We ran PBEsol+DMFT on Y2Ti2Rh3 (R-3m) and found that its largest paramagnetic-state d-shell local moment at long times is 0.075 μ_B, its highest instantaneous on-site magnetic moment of the d electrons is 1.561 μ_B and its mass enhancement m*/m is 1.073. We ran rev-vdW-DF2 on ZrTi3Se12 (Cm) and found that its electronic density of states near the Fermi level (within about 0.4 eV) is 0.238 states/eV per atom. When TaPd6Zn (P4/mmm) is calculated with r2SCAN meta-GGA, the lattice constant a is 3.921 Å, the c is 7.742 Å, the volumetric mass density is 12.35 g/cm³, the mean nearest-neighbor separation is 2.746 Å, the distance from zinc to the closest atom in its first coordination shell is 2.772 Å and the longest Zn bond length in the first coordination shell is 2.772 Å. When AgCu2Cl4 (P-42m) is calculated with DFT (PBEsol) (remark: doubtful: the average over energy may be far from the value at the Fermi level itself, and can even change the other way), the electronic density of states near the Fermi level (within about 0.2 eV) is 1.048 states/eV per atom.